Computed values

| Crystal | Space group | Theory | Result |
|---|---|---|---|
| tetragonal Ga$_{2}$InBa$_{5}$ | I4/mcm | r2SCAN meta-GGA | ρλ product along the least favorable axis 70.6 ×10⁻¹⁶ Ω m²; charge-current spin polarization P$_{j}$ 19 % |
| La2Rh5Sb2 | P4/mmm | r2SCAN meta-GGA | ρλ product along the least favorable axis 26.5 ×10⁻¹⁶ Ω m² |
| monoclinic GaAu$_{11}$Y | C2/m | r2SCAN meta-GGA | ρλ product along the least favorable axis 20.2 ×10⁻¹⁶ Ω m² |
| SrPdGe2Si | I4mm | r2SCAN meta-GGA | ρλ product along the least favorable axis 18.5 ×10⁻¹⁶ Ω m² |
| hexagonal Ti$_{2}$CSe | P6$_{3}$/mmc | r2SCAN meta-GGA | ρλ product along the least favorable axis 35.2 ×10⁻¹⁶ Ω m² |
| hexagonal Ga$_{2}$Au$_{3}$Pd$_{3}$ | P$\bar{6}$2m | r2SCAN meta-GGA | ρλ product along the least favorable axis 11.1 ×10⁻¹⁶ Ω m² |
| tetragonal Ga$_{4}$Ta$_{2}$Hf | I4/mmm | r2SCAN meta-GGA | ρλ product along the least favorable axis 38.5 ×10⁻¹⁶ Ω m² |
| hexagonal PbAl$_{3}$Ga$_{2}$Ba$_{5}$ | P$\bar{6}$m2 | r2SCAN meta-GGA | ρλ product along the least favorable axis 78.6 ×10⁻¹⁶ Ω m² |
| Y₂MnGa₁₀ | I4/mmm | r2SCAN meta-GGA | ρλ product along the least favorable axis 29.9 ×10⁻¹⁶ Ω m²; charge-current spin polarization P$_{j}$ -1 % |
| Ba2Ga3Si | Fmmm | r2SCAN meta-GGA | ρλ product along the least favorable axis 76.2 ×10⁻¹⁶ Ω m² |
| hexagonal InScSr | P6$_{3}$/mmc | r2SCAN meta-GGA | ρλ product along the least favorable axis 106 ×10⁻¹⁶ Ω m² |
| BaGa3 | P63/mmc | r2SCAN meta-GGA | ρλ product along the least favorable axis 33.0 ×10⁻¹⁶ Ω m² |
| hexagonal Zn$_{3}$Rh | P6$_{3}$/mmc | r2SCAN meta-GGA | ρλ product along the least favorable axis 11.6 ×10⁻¹⁶ Ω m² |
| tetragonal Au$_{4}$TiMg | P4/mmm | r2SCAN meta-GGA | ρλ product along the least favorable axis 19.3 ×10⁻¹⁶ Ω m² |
| RhPd3Pt4 | Immm | r2SCAN meta-GGA | ρλ product along the least favorable axis 7.61 ×10⁻¹⁶ Ω m² |
| tetragonal Zn$_{11}$Y | I4$_{1}$/amd | r2SCAN meta-GGA | ρλ product along the least favorable axis 25.0 ×10⁻¹⁶ Ω m² |
| tetragonal Cu$_{2}$MgSi$_{2}$ | I4/mmm | r2SCAN meta-GGA | ρλ product along the least favorable axis 11.5 ×10⁻¹⁶ Ω m² |
| tetragonal AlRu$_{5}$Ge$_{4}$ | P4/mmm | r2SCAN meta-GGA | ρλ product along the least favorable axis 20.1 ×10⁻¹⁶ Ω m² |
| Sc4Co2CuGa | R-3m | r2SCAN meta-GGA | ρλ product along the least favorable axis 20.7 ×10⁻¹⁶ Ω m²; charge-current spin polarization P$_{j}$ 45 % |
| hexagonal SnRuZr | P$\bar{6}$2m | r2SCAN meta-GGA | ρλ product along the least favorable axis 119 ×10⁻¹⁶ Ω m² |
| hexagonal NiCrP | P$\bar{6}$2m | r2SCAN meta-GGA | ρλ product along the least favorable axis 45.2 ×10⁻¹⁶ Ω m²; charge-current spin polarization P$_{j}$ 47 % |
| Sc2Mg5In | Amm2 | r2SCAN meta-GGA | ρλ product along the least favorable axis 21.2 ×10⁻¹⁶ Ω m² |
| monoclinic NbFe$_{2}$S$_{3}$ | P2$_{1}$/m | r²SCAN+rVV10 | ρλ product along the least favorable axis 495 ×10⁻¹⁶ Ω m²; charge-current spin polarization P$_{j}$ -8 % |
| tetragonal Al$_{2}$GaNi$_{3}$ | P4/mmm | r2SCAN meta-GGA | ρλ product along the least favorable axis 8.56 ×10⁻¹⁶ Ω m² |